First-principles data

formula; space group; functional; remark; result
Nb3Rh2Ir3; Pmmm; r2SCAN; -; DOS(EF) 0.76 per eV per atom
KSr2TcO5; Immm; r2SCAN; -; formation energy -2.36 eV/atom
tetragonal CaCoIn6; P4/mmm, No. 123; r2SCAN; -; formation energy -0.15 eV/atom
triclinic Y6RhBr10; P-1, No. 2; r2SCAN+rVV10; -; "mh at 4° to [001] 0.60 m_e; mh* at 16° from [1−10] 2.8 m_e; effective hole mass along a direction tilted 22° from the normal to the b–c plane 5.5 m_e"
triclinic La3Mo2O10; P1, No. 1; r2SCAN+U; -; compression modulus 97 GPa
tetragonal Cu2TeS; P-4m2, No. 115; r2SCAN; -; "elastic stiffness C11 106 GPa; elastic stiffness C12 51.9 GPa; elastic stiffness C13 67.3 GPa; elastic stiffness C33 103 GPa; elastic stiffness C44 26.0 GPa; elastic stiffness C66 9.6 GPa"
antifluorite Li6CoO4; -; r2SCAN+U; -; "elastic stiffness C11 177 GPa; elastic stiffness C12 61.8 GPa; elastic stiffness C13 47.8 GPa; elastic stiffness C33 180 GPa; elastic stiffness C44 61.3 GPa; elastic stiffness C66 60.3 GPa"
cubic Ta2VW; Fm-3m, No. 225; r2SCAN; metallic, and in good metals electrons carry most of the heat; "B/G ratio 2.35; longitudinal sound velocity 4.62 km/s; S-wave velocity VS 2.41 km/s; average elastic wave velocity vm 2.69 km/s; θD 314 K; minimal lattice thermal conductivity (k_min) 0.81 W/(m K)"